Task: estimate the PBEsol ΔSCF on r²SCAN+rVV10 geometries result for a surface Ta atom (bonded to H and 10 Ta; level with the adsorbate-free surface's top heavy atom; one of 2 alike) beside the adsorbed product of the step BH3 → BH2* + H* on bare Ta(110) (coverage 0.81 per nm²) (remark: its lab check passed, but had no case like this; the product may have lower forms).
Answer: Ta 4f7/2 core-level binding energy (CLBE, Fermi-level reference, aligned to one measured peak) 21.88 eV and Ta 4f7/2 chemical shift referenced to the substrate's own Ta 4f7/2 line 0.31 eV